Computed values

Rb2CuCl3 (rubidium copper chloride) (space group Pnma) was studied in HSE06, where its calculated E_gap equals 3.9 eV.